At the LDA level, ZrHfS<sub>4</sub> in C2/m (under uniaxial strain of -3% in the [010] direction) shows an energy relative to the unstrained structure of 9.056 meV per atom and a uniaxial stress σ (positive in tension) of -4.599 GPa.

According to optB88-vdW, Pt<sub>3</sub>HfS<sub>8</sub> in P-3m1 (+3% biaxial strain parallel to (0001), zero out-of-plane strain) has an energy relative to the unstrained structure of 23.88 meV per atom and an average in-plane normal stress (+ tensile, − compressive) of 6.050 GPa.

According to PBEsol, Mg<sub>2</sub>STe in P3m1 (under uniaxial strain of -3% in the [0001] direction) has an energy relative to the unstrained structure of 3.385 meV per atom and a uniaxial stress σ (positive in tension) of -1.243 GPa.

At the optB88-vdW level, SnHf<sub>2</sub>S<sub>2</sub>Se<sub>4</sub> in P3m1 ((0001) biaxial strain, ε = +1.5%) shows an energy relative to the unstrained structure of 4.856 meV per atom and an average in-plane normal stress (+ tensile, − compressive) of 2.037 GPa.

According to MACE-MPA-0 (machine-learned potential), GaInZn<sub>4</sub>O<sub>7</sub> in P6<sub>3</sub>/mmc (+2.4% biaxial strain parallel to (0001), zero out-of-plane strain) has an energy relative to the unstrained structure of 13.00 meV per atom and an average in-plane normal stress (+ tensile, − compressive) of 6.657 GPa.

At the PBEsol level, magnesium aluminate spinel ((111) biaxial strain, ε = -2.4%) shows an energy relative to the unstrained structure of 15.86 meV per atom and an average in-plane normal stress (+ tensile, − compressive) of -11.17 GPa.

At the LDA level, Zn<sub>3</sub>PI<sub>3</sub> in Pm (under uniaxial strain of -2.4% in the [100] direction) shows an energy relative to the unstrained structure of 3.566 meV per atom and a uniaxial stress σ (positive in tension) of -1.723 GPa.

According to SevenNet-0 (machine-learned potential), mercury telluride in P4<sub>2</sub>/mnm ((001) biaxial strain, ε = +1.5%) has an energy relative to the unstrained structure of 1.713 meV per atom and an average in-plane normal stress (+ tensile, − compressive) of 0.471 GPa.

According to SOGGA11, wurtzite gallium nitride in P6<sub>3</sub>mc (under uniaxial strain of -1.2% in the [1-100] direction) has an energy relative to the unstrained structure of 1.374 meV per atom and a uniaxial stress σ (positive in tension) of -3.149 GPa.

At the Tersoff (force field) level, GeSi<sub>3</sub> in R-3 ((0001) biaxial strain, ε = +1%) shows an energy relative to the unstrained structure of 1.742 meV per atom and an average in-plane normal stress (+ tensile, − compressive) of 1.475 GPa.

According to r2SCAN, Sr<sub>2</sub>OI<sub>2</sub> in Ibam ((100) biaxial strain, ε = +2%) has an energy relative to the unstrained structure of 3.064 meV per atom and an average in-plane normal stress (+ tensile, − compressive) of 0.759 GPa.

At the PET-OMAD-S (machine-learned potential) level, Mg2SeTe in R-3m (-2.4% biaxial strain in the (0001) plane, other dimensions held) shows an energy relative to the unstrained structure of 11.27 meV per atom and an average in-plane normal stress (+ tensile, − compressive) of -3.455 GPa.

According to LDA, CdMgSe<sub>2</sub> in P-4m2 (+1.5% biaxial strain parallel to (100), zero out-of-plane strain) has an energy relative to the unstrained structure of 4.007 meV per atom and an average in-plane normal stress (+ tensile, − compressive) of 1.711 GPa.

At the r2SCAN level, Cs2KCo3Se6 in C2/m (+1.2% biaxial strain in the (100) plane) shows an energy relative to the unstrained structure of 1.813 meV per atom and an average in-plane normal stress (+ tensile, − compressive) of 1.029 GPa.

According to PBEsol, Cd2Zn3SSe4 in R3m (-3% biaxial strain in the (11-20) plane) has an energy relative to the unstrained structure of 13.92 meV per atom and an average in-plane normal stress (+ tensile, − compressive) of -3.082 GPa.

According to N12, SnPb<sub>5</sub>Te<sub>6</sub> in C2/m ((100) biaxial strain, ε = +2.25%) has an energy relative to the unstrained structure of 5.842 meV per atom and an average in-plane normal stress (+ tensile, − compressive) of 1.257 GPa.